Simulation summary

We ran DFT-PBE on the Lu-Pt-Ni-In compound LuPt$_2$Ni$_2$In$_4$ (P6$_3$/mmc) and found that its formation energy from the elements is -0.50 eV atom⁻¹.
We ran optB88-vdW on the lithium magnesium antimonide LiMgSb (P4/nmm) and found that its formation energy from the elements is -0.55 eV atom⁻¹.